First-principles data

formula  space group  system  functional  remark  result
tetragonal ordered Ge₀.₂₅Si₀.₇₅O₂  P-4m2  P = 9 GPa  rev-vdW-DF2  doubtful  hole mass (harmonic mean over directions) 1.694 m_e
monoclinic B2 N6 Sc3 Y1  Cm  (100) in-plane biaxial strain of -3%, no out-of-plane cell relaxation  PBEsol  -  hole mass (harmonic mean over directions) 1.443 m_e; energy relative to the unstrained cell 21.31 meV/atom; mean in-plane stress, positive in tension -8.088 GPa
defect chalcopyrite zinc thiogallate  -  -  PBEsol  -  hole mass (harmonic mean over directions) 0.427 m_e
Ga4TeSe2S  P3m1  -  LDA  -  hole mass (harmonic mean over directions) 0.229 m_e
rhombohedral boron oxide  R-3c  biaxially strained by +3% in the (0001) plane  r2SCAN+rVV10  doubtful  hole mass (harmonic mean over directions) 2.009 m_e
ordered PtSe₀.₂₅S₁.₇₅  -  2D form  PBE  -  hole mass (harmonic mean over directions) 0.766 m_e
In2Al2As3Sb  Pm  -  r2SCAN  doubtful  hole mass (harmonic mean over directions) 0.157 m_e
trigonal S8 Se2 Sn4 Ti1  P3m1  -  optB88-vdW  doubtful: the gap is so narrow that the bands may be inverted  hole mass (harmonic mean over directions) 0.601 m_e
monoclinic Ge5 Se7 Sn3 Te1  Pm  -  TASK  -  hole mass (harmonic mean over directions) 0.369 m_e
rhombohedral Bi1 Se3 Tl3  R3m  -  LDA  -  hole mass (harmonic mean over directions) 0.390 m_e
trigonal As2 Ga3 P1  P3m1  P = 6 GPa  PBE  -  hole mass (harmonic mean over directions) 0.174 m_e
orthorhombic O6 Si2 Zr1  C222  -  LDA  doubtful  hole mass (harmonic mean over directions) 1.808 m_e